ωB97M-V/SMD//B3LYP-D4 gives the third intermediate in the aqueous cleavage of the Hf-O bond of HfF3-OHf(OH)3 (a cluster model of HfO2) by H2O2 (keeping its O-O bond) (3 further explicit waters, etchant at 1 mol/L, a path on which the metal first binds the new group; at this point: with the bond whole and a new group other than water on the metal) a Wiberg bond index of the Hf–O bond to the leaving group of 0.41, an IAO partial charge of the central Hf of 1.78 e and an IAO partial charge of the leaving oxygen atom of -0.79 e.
ωB97M-V/SMD//B3LYP-D4 predicts that the transition state of neutral hydrolysis of the Hf-O bond in Hf(OH)₃-OHf(OH)₃ (HfO₂ cluster) in aqueous solution (1 further explicit water, in pure water, hydrolysis; at this point: Hf-O breaks) has a Wiberg bond index of the Hf–O bond to the leaving group of 0.06, an IAO partial charge of the central Hf of 1.86 e and an IAO partial charge of the leaving oxygen atom of -0.85 e.